First-principles data

At the DFT-HSE06 level, lithium copper scandium selenide (LiCuSc2Se4) [I-42m, #121] (remark: without LO-TO splitting) shows a highest optical phonon frequency at Γ of 313 1/cm.
According to DFT-PBEsol, the Mg-Ta-In compound Mg2TaIn [P4/mmm, #123] (remark: without LO-TO splitting) has a highest optical phonon frequency at Γ of 303 1/cm.
At the rVV10 level, molybdenum tungsten selenide (Mo2WSe6) [Cm, #8] (at a pressure of 1 GPa) (remark: without LO-TO splitting) shows a highest optical phonon frequency at Γ of 323 1/cm.
At the DFT-r2SCAN level, the Ca-Sn compound CaSn2 [P-3m1, #164] (uniaxial strain ∥ [11-20]: +1.5%) (remark: without LO-TO splitting) shows a highest optical phonon frequency at Γ of 162 1/cm.
According to DFT-PBEsol, NaCu3SSe [P3m1, #156] (remark: without LO-TO splitting) has a highest optical phonon frequency at Γ of 416 1/cm.
According to DFT-PBEsol, HfZrO4 [Cmmm] (remark: without LO-TO splitting) has a highest optical phonon frequency at Γ of 784 1/cm.
At the rVV10 level, SnPtS2Se2 [P-3m1] (-1% biaxial strain in the (0001) plane) (remark: without LO-TO splitting) shows a highest optical phonon frequency at Γ of 311 1/cm.
According to DFT-PBEsol, Pb2TiSe2S2 [Fmm2, #42] (remark: without LO-TO splitting) has a highest optical phonon frequency at Γ of 424 1/cm.